First-principles data

With r2SCAN+rVV10 on rev-vdW-DF2 geometries, we obtain for an ordered monolayer of the alkyne C20H38 (R-C≡CH → RCC* + ½ H2, R = octadecyl) on (111) face of bare platinum (5 molecules per nm², 1 per cell) (remark: not checked against measurements) a monolayer formation energy per molecule from the uncoated substrate and the vapor (negative values favorable) of -2.99 eV and a work function Φ of the uncoated substrate of 5.84 eV.

Calculations on Ca on Ga's site next to interstitial F in wurtzite GaN (space group P63mc) (charge -1, spin 1/2, about C1 symmetry, nucleus: Ga with 4 N at 1.95 to 2.04 Å and 1 F at 2.00 Å, 2.04 Å from the atom with the most spin) with HSE (remark: the isotropic part lacks core polarization) yield a ⁶⁹Ga principal hyperfine coupling constant (smallest in magnitude) of -52.3 MHz, an intermediate-magnitude principal value of the ⁶⁹Ga hyperfine tensor of -53.2 MHz and a principal value of A(⁶⁹Ga) with the greatest magnitude of -57.1 MHz.

Calculations on an O atom (bonded to 2 In, 1 Ga and 1 Zn at 1.87 to 2.45 Å) in amorphous In-Ga-Zn oxide (In:Ga:Zn = 3:1:1) (defect-free, quenched sample 8) with r2SCAN with semicore states (remark: such values missed their lab check; a learned potential made the glass) yield a ¹⁷O C_Q of -4.15 MHz.

Calculations on Pt on Si's site in 4H-SiC (space group P63mc) (4H polytype, charge -2, spin 1, on the hexagonal site of Si, about C3v symmetry, nucleus: C with 3 Si at 1.80 to 1.81 Å and 1 Pt at 2.13 Å, 2.13 Å from the atom with the most spin) with r2SCAN on HSE06 geometries (remark: the ground state is unsure) yield a spin density integrated over the atom's Voronoi cell of 0.042 electrons.

Calculations on Ta-doped 2H-MoTe2 (P63/mmc) with 4.17% of Mo sites substituted (5.4×10²⁰ cm⁻³) (bulk layered crystal, periodic array of neutral dopants, at the undoped r2SCAN+rVV10 lattice, no spin-orbit coupling) with TASK on r2SCAN+rVV10 geometries (remark: the same calculation in HSE06 missed its lab check) yield an optical effective mass along c of the undoped host in the rigid-band approximation at the same hole concentration of 2.01 m_e and a rigid-band basal-plane (⊥ c) hole optical mass of the dopant-free host at the same carrier concentration of 0.926 m_e.

Calculations on an ordered monolayer of the carboxylic acid C8H8O2 (R-COOH → RCOO* + H*, R = benzyl, H* on a surface anion) on pristine (110) surface of rutile TiO2 (5.23 molecules per nm², 2 per cell) with rev-vdW-DF2 (remark: this kind of calculation missed its lab check; sensitive to the slab's thickness; such tilts were far too large; not every molecule is bonded to the surface; protons moved, so the layer isn't quite the equation's product) yield an average chain tilt angle with respect to the surface normal of 41.5 degrees.

Calculations on an ordered alloy with Si substituting for 1 of 16 W atoms in wolfram (space group Im-3m) (neutral W15Si cell of symmetry Pm-3m, in tension along [100], other stresses relaxed) with GGA-PBEsol (remark: not checked against measurements; earlier instabilities weren't tested) yield an ideal strength in tension (first peak of the true stress vs. strain curve) of 24.6 GPa, an engineering tensile strain at peak stress of 12.5 % and a solute-induced relative change in the host's ideal strength in tension of -17.6 %.

With optB86b-vdW on r2SCAN geometries, we obtain for vacancy-mediated migration of Pt in intermetallic ScAl (space group Pm-3m) (on Al's site, paired with a vacancy of Al) (remark: not checked against measurements) a binding energy of the solute–vacancy pair (positive values mean binding) of 0.34 eV.

Calculations on an O vacancy capturing one H in amorphous In-Mg-O (In:Mg = 5:1) (mean over sites) with r2SCAN + transition-state theory (remark: a learned potential made the glass; not checked against measurements) yield a log10 of the hop rate (s⁻¹) for the lowest-barrier jump of metal-bound H to form a hydroxyl, charge state +1, 100 °C of -0.6, a log10 of the hop rate (s⁻¹) for the lowest-barrier jump of metal-bound H to form a hydroxyl, charge state +1, 250 °C of 3.3 and a log10 of the hop rate (s⁻¹) for the lowest-barrier jump of metal-bound H to form a hydroxyl, charge state +1, 400 °C of 5.5.

With HSEsol, we obtain for Li_{Zn}-Li_{Zn} in zincite (zinc monoxide) (in its lowest form at each charge) (remark: not checked against measurements) a relaxation volume for q = -1, EF at the VBM of -3.4 Å3, an Ω_rel for q = -1 with EF at the conduction-band minimum of -5.7 Å3, a biaxial strain coefficient of the formation energy ((001) plane, tensile strain positive) in charge state -1, Fermi energy at the valence-band maximum of 42 meV/%, a rate of change of the formation energy with uniaxial-stress tensile strain along [100], q = -1, Fermi energy at the valence band edge, lowest value over orientations of 9 meV/% and a strain coefficient of the formation energy (tension positive) for uniaxial loading along [100] with free lateral relaxation, most positive over orientations, charge -1, Fermi level at EV of 16 meV/%.

Calculations on outward diffusion of B at the Si-terminated NiSi2(111) surface (2.0 B atoms/nm², from its most stable site up to 2.58 Å deep to that on the surface) with RPBE on rescaled rev-vdW-DF2 geometries (remark: not checked against measurements; a host atom moved far off its site; metastable, as a structure with a displaced host atom lies lower; a lower route may have been missed; a lower minimum on the inner side makes the barrier from there higher; the saddle leads to a state with a displaced host atom) yield an overall activation energy (no ZPE) of 0.31 eV.

Calculations on V_{O}-C_{O} in polar orthorhombic hafnium(IV) oxide (space group Pca21) (charge +3, spin 1/2, on the O site with 3 Hf at a mean 2.10 Å and the O site with 4 Hf at a mean 2.18 Å, about C1 symmetry) with DD-PBE0 on HSE06 geometries (remark: the electron may be partly the host's own) yield a spin population summed over all C atoms of 0.65 electrons, a spin population summed over all Hf atoms of 0.12 electrons and a spin population summed over all O atoms of 0.23 electrons.